Simulation summary

crystal; symmetry; case; functional; remark; average volume per atom [Å³/atom]
GaScO3; R3m; -; MACE-MPA-0 (machine-learned potential); -; 12.0
ZnSnSCl2; Cmcm; +0.8% strain applied along the [001] axis; rev-vdW-DF2; -; 22.5
TaWMo2Co12; P-6m2; -1% biaxial strain parallel to (0001); PBEsol; -; 11.0
Mg2PbSnS4; P2/m; -; PET-OMat-S (machine-learned potential); -; 21.9
Ru2FeAl; Fm-3m; +0.8% biaxial strain parallel to (110); MACE-MPA-0 (machine-learned potential); not the ground state; 13.6
ScIn2Al2As5; R3m; -; PET-OMAD-S (machine-learned potential); -; 25.9
YBiO4; I41/amd; -; LDA+U; -; 15.2
CuSc4MnSe8; R3m; -; r2SCAN; -; 23.9
Ta5Mn4Ir; P4/mmm; +2.4% strain applied along the [110] axis; PBEsol; -; 14.4
Sc2Pt8As; P4/mmm; -; r2SCAN; -; 16.1
C8H4Sb2; P21/c; -; HSE06+D3; -; 17.5
sulvanite-type Cu3VSe4; -; Cmm2 symmetry before relaxation; r2SCAN; -; 21.8